First-principles data

compound	space group	case	method	result
beta-Si3N4	P63/m	Ge on Si's site next to O on N's site, charge -1, Cs symmetry	DFT-r2SCAN	average O–Si bond length over 2 bonds to the defect O 1.636 Å; net spin magnetic moment 0 Bohr magnetons
Si-I	-	O_i–Se_Si pair, charge state 0, Cs symmetry	DFT-r2SCAN	mean bond length d_O–Si from the defect O to its 2 nearest Si atoms (64-atom host supercell, 1×1×1 k-mesh) 1.618 Å; net spin magnetic moment 0 Bohr magnetons
4H-SiC	P63mc	O on C's site next to S on C's site, 4H polytype, charge +2, C1 symmetry	HSE06 at r2SCAN's lattice	average O–Si bond length over 2 bonds to the defect O 1.758 Å